LDA gives Zn2SSe (P3m1) a bulk modulus B of 77 GPa.
PBE+D3(BJ) predicts that TiSnS4 (P2/m) (at 4 GPa) has a volume per atom of 18.8 Å3/atom.
GFN1-xTB (tight binding) predicts that cubic As1 Ga1 (#205) (on the lattice of InAs) has a bulk modulus B of 36 GPa. In experiments on unstrained As1 Ga1 (phase not stated), the bulk modulus is 75.5 GPa (298 K, cubic, from single-crystal elastic constants).
rigid-ion Morse (force field) gives trigonal ordered Ge0.25Si0.75O2 (#150) a configurational energy (P3 ordering taken as zero) of -0.005 meV atom⁻¹.
LDA predicts that rhombohedral Hg1 Mg1 Se1 Te1 (#160) has a volume per atom of 29.4 Å3/atom.
HSE06@PBE gives hexagonal As1 B2 N1 (#187) a calculated bandgap of 0.60 eV.
PET-MAD-S 1.6 (machine-learned potential) predicts that tetragonal Ba1 C1 Pd2 Se1 (#99) has an elastic stiffness coefficient c11 of 38.91 GPa, an elastic stiffness coefficient c12 of 103.0 GPa, an elastic stiffness coefficient c13 of 41.85 GPa, an elastic stiffness coefficient c33 of 60.40 GPa and an elastic stiffness coefficient c44 of 15.45 GPa.
r2SCAN gives rhombohedral Be2 S4 Se1 Zn3 (#160) (+0.8% uniaxial strain along [11-20]) a reciprocal of the direction-averaged inverse hole effective mass of 0.513 m₀.